Ru3Sn7 (space group Im-3m, cubic), r2SCAN-optimized geometry; r²SCAN + Boltzmann transport with a constant mean free path (remark: this method missed its lab check); ordinary RH at 295 K (low-field limit, negative if electron-like): 10.9 ×10⁻¹⁰ m³/C
free-standing GeO2(101) thin film (rutile, P42/mnm, 2 cation layers), before adsorption; r²SCAN+rVV10 (remark: not checked against measurements; the film left that phase as it relaxed, and what it became depends on the search); out-of-plane distance between metal-ion layers 1 and 2, numbered from each free surface and averaged over the two: 2.147 Å
bare a-InGaZnO4, surface O atom (bonded to 3 Zn, and to Al of the adsorbate; 1.6 Å below the adsorbate-free surface's top heavy atom) beside reacted AlEt3 (split into C4H10Al (on O) and C2H5 (on Ga)), θ = 0.86 nm⁻²; r²SCAN on r²SCAN+rVV10 geometries (remark: one small patch, and a learned potential made the glass; other products may be lower); Bader atomic charge q(O) in the electronic ground state: -1.36 e; final-state Bader charge of O, including the core-hole charge: -0.85 e
F on O's site in amorphous In-Ga-Zn oxide (In:Ga:Zn = 2:1:1), at an O site originally bonded to In at 2.10 Å, In at 2.17 Å, In at 2.19 Å, In at 2.38 Å; r²SCAN (remark: a learned potential made the glass; not checked against measurements; one site in one model; in a larger cell the conduction band may take its electrons; the ion has left its site, so it's more like an interstitial near a neutral vacancy); (1-/1+) thermodynamic transition level below the conduction band edge: -0.86 eV
CaF2 (calcium fluoride) (space group Fm-3m, cubic), Ni in an interstitial position; HSE06 (remark: a lower state may be missing; a further charge may be stable; this method missed its lab check); lowest thermodynamically stable charge state: -2 e
ZrO2 (polar orthorhombic, Pca2_1) with Ca on 3.12% of cation sites and O-site vacancies of which 1.56% of O sites are compensating and 1.56% uncompensated, unstressed, one Zr31CaO62 SQS, uniform polarization inversion, polar → tetragonal → reversed polar; r²SCAN+rVV10 (remark: this method missed its lab check; real films switch at far lower fields); intrinsic Ec from the steepest slope of the path (forward): 7.8 MV/cm; backward-switching intrinsic Ec, from the steepest gradient of the energy–polarization path: 5.6 MV/cm
TiN(100) (clean surface), MoCl5 adsorbed on a full inhibitor layer of bis(dimethylamino)dimethylsilane (bound by SiMe2(NMe2)2 → SiC4H12N* + C2H6N*; 1.1 per nm²), cell footprint 1.78 nm², gas pressure set to 10 Pa; transition-state theory on rev-vdW-DF2//r²SCAN+rVV10 (remark: not checked against measurements; with estimated vibrations); log10 θeq of the intact molecule at 400 °C, neglecting reactions: 0.0
the aqueous cleavage of the Si-O bond of Si(OH)3-OAs(OH)2 (a cluster model of arsenic-doped oxide) by water, 3 further explicit waters, in pure water, an alternative to the lowest path found, associative path; ωB97M-V/SMD//B3LYP-D4 (remark: this method missed its lab check); maximum Gibbs energy rise from the reactants or any minimum to a later transition state at 25 °C: 83.2 kJ/mol